[BLYP] Zr₄PdAg intermetallic (P4/mmm) (remark: doubtful: it includes the strain energy of another functional's geometry): formation energy = -0.31 eV per atom
[MS-PBEl] Zr₄PtGa intermetallic (I422): formation energy = -0.66 eV per atom
[HSE] Ga7P5As2 (R3m): formation energy = -0.50 eV per atom
[r²SCAN] Ru4AlGa3 (Im-3m): formation energy = -0.43 eV per atom
[LDA+SOC] Sn2CGe (P63mc) (remark: doubtful: it includes the strain energy of another functional's geometry): formation energy = 0.68 eV per atom
[r²SCAN] K₃Ga₃S₃Te₂Se (P31m) (remark: doubtful: it includes the strain energy of another functional's geometry): formation energy = -0.19 eV per atom
[PET-MAD-S 1.6 (machine-learned potential)] Mg₃Zn₃S₂Te₄ (Cm): formation energy = -0.95 eV per atom
[optB86b-vdW] TiSnPtSe₆ (titanium tin platinum selenide) (P312): formation energy = -0.55 eV per atom
[optB88-vdW] SrMg2InSn (I4mm): formation energy = -0.42 eV per atom
[PET-MAD-S 1.6 (machine-learned potential)] KSnAs (potassium tin arsenide) (P3m1): formation energy = -0.49 eV per atom
[r²SCAN] TiNiCo₄ intermetallic (F4̄3m) (remark: doubtful): formation energy = -0.11 eV per atom
[DFT-LDA] Ni3GaSi2 (P6/mmm): formation energy = -0.51 eV per atom
[r²SCAN] Sc₅Au intermetallic (C2/m): formation energy = -0.27 eV per atom
[PET-MAD-S 1.6 (machine-learned potential)] KAg₂SbSe₃S (Cm) (remark: doubtful: it relaxed to a cell whose proportions differ from the given one's by over 8%): formation energy = -0.47 eV per atom
[optPBE-vdW] NaZn₂AlTe₄ (sodium zinc aluminum telluride) (I4̄2m): formation energy = -0.56 eV per atom
[r²SCAN] NaReCl₆ (sodium rhenium chloride) (R3̄): formation energy = -1.11 eV per atom
[mBEEF] Mn₂IrIn intermetallic (F4̄3m) (remark: not the ground state): formation energy = -0.16 eV per atom
[vdW-DF-cx] Zr₂NbC₂N (P3̄m1) (remark: doubtful: it includes the strain energy of another functional's geometry): formation energy = -1.35 eV per atom
[PBEsol+D3(BJ)] Cd₂SnSiP₄ (I4̄2m) (remark: doubtful: it includes the strain energy of another functional's geometry): formation energy = -0.05 eV per atom
[HSE] BaAg₂P₄ (barium silver phosphide) (Fddd): formation energy = -0.34 eV per atom
[HSE] BaAu2Ga2 (I4/mmm): formation energy = -0.56 eV per atom
[GGA-PBEsol] Ti₃Pt₃Ge₂Pb (I4̄m2): formation energy = -0.75 eV per atom
[BEEF-vdW] Ba4CoCuAg2N2 (I4/mmm): formation energy = -0.31 eV per atom
[SevenNet-0 (machine-learned potential)] InGa₃Sb₂As₂ (Pmm2): formation energy = -0.21 eV per atom